First-principles data

formula, symmetry, theory, remark, "E_mix (ref. ThNI and ZrNI, both P4/nmm) [meV per atom]"
Th3ZrN4I4, I4mm, SevenNet-l3i5+D3(BJ) (machine-learned potential), doubtful: the cell and its end members may not have kept one structure, -5.506
ThZrN2I2, P4mm, SevenNet-l3i5+D3(BJ) (machine-learned potential), -, 21.89